Calculated properties

HSE06 hybrid DFT run on tetragonal Sc3Ge6N11 in P4bm, #100 finished: calculated band gap = 3.68 eV
r2SCAN meta-GGA run on monoclinic Hf5O2N5 in C2/m, #12, neutral nitrogen vacancy, N-rich finished: formation energy = 3.92 eV
HSE06 hybrid DFT run on trigonal MgZrCl6 in P-31c, #163 finished: calculated least direct gap = 4.88 eV, calculated band gap with spin-orbit coupling = 4.83 eV
r2SCAN meta-GGA run on chalcopyrite CuGaTe2 finished: density = 5.91 g/cm³, energy above competing phases = -36 meV/atom, cohesive energy = 3.16 eV/atom [experiment: density 5.99 g/cm³ (chalcopyrite), cohesive energy 3.239 eV per atom (heat of atomization)]
r2SCAN meta-GGA run on monoclinic Sc3AsTe2 in C2/m, #12 finished: volume = 23.8 Å³ per atom
r2SCAN meta-GGA run on tetragonal GdZrCu4Si4(112) in P4/mmm, #123 finished: work function = 4.51 eV
r2SCAN meta-GGA run on orthorhombic ZrCoSi in Imm2, #44 finished: net magnetic moment = 0.00 μB per atom
HSE06 hybrid DFT run on orthorhombic NiAl2O4 in Imma, #74 finished: calculated least direct gap = 5.08 eV, density = 4.53 g/cm³, energy above competing phases = 19 meV/atom [experiment: NiAl2O4 (spinel, Fd-3m): density 4.45 g/cm³]
r²SCAN, against HSE06's band edges run on tetragonal MgBeSi2P4 in I-4, #82, silver atom occupying a magnesium lattice site finished: defect's acceptor level, above the valence-band top = 0.77 eV, defect's deepest level, from the nearer band edge = 0.77 eV, peak of the defect's emission = 1.06 eV, defect's classical barrier to capture = 1.88 eV
r2SCAN meta-GGA run on monoclinic MoMn8Ni9Al18(11-1) in C2/m, #12 finished: surface energy = 1.65 J/m²
r²SCAN+rVV10 run on monoclinic N6S5(22-1) in C2/c, #15 finished: surface energy = 0.17 J/m²
the study of a defect (r²SCAN, against HSE06's band edges) run on Cu2MgSiSe3S in Cm, As on Si's site finished: defect's formation energy in mid-gap, under the growth that favours it = 1.60 eV
an optimally tuned hybrid (PBE-based, with a spin-orbit correction) run on monoclinic CaBiS2I in C2/m, #12 finished: calculated excess of the least direct gap over the band gap, by the optimally tuned hybrid = 0.07 eV
r²SCANh run on monoclinic Bi16Zr7TiO40 in Cm, #8 finished: volume = 13.2 Å³ per atom
r²SCAN+rVV10 run on cubic AgMg3Se4 in Pm-3m, #221 finished: density = 5.08 g/cm³, energy above competing phases = 14 meV/atom, cohesive energy = 3.55 eV/atom, states at Fermi level = 0.16 per eV per atom
r²SCAN+U run on triclinic Co8(BO4)(PO4)3F4 in P1, #1 finished: largest atomic moment = 2.90 μB, magnetisation = 0.00 T, lead of parallel spins over the best other order = -19 meV per magnetic atom
r²SCAN+rVV10 run on monoclinic Ag3MnF7 in Cm, #8 finished: shear modulus = 9 GPa, Young's modulus = 26 GPa
r²SCANh run on wurtzite AlN in P63mc, #186 finished: net magnetic moment = 0.00 μB per atom
RPBE run on Ti2NbSi in P42/n, (101) surface, slab: large finished: adsorption energy of O by RPBE = -3.278 eV
HSE06 hybrid DFT run on orthorhombic ScInN2 in Pmc21, #26 finished: calculated least direct gap = 3.25 eV
r²SCAN+rVV10 run on cubic HfZr3O in Pm-3m, #221 finished: volume = 18.5 Å³ per atom
r2SCAN meta-GGA run on ScTi2N3 in Immm, (010) surface finished: surface energy = 1.44 J/m²
r2SCAN meta-GGA run on tetragonal KTa2Nb2O6 in P4/mmm, #123 finished: volume = 12.8 Å³ per atom
r2SCAN meta-GGA run on orthorhombic NbAu3 in Pmmn, #59 finished: volume = 17.4 Å³ per atom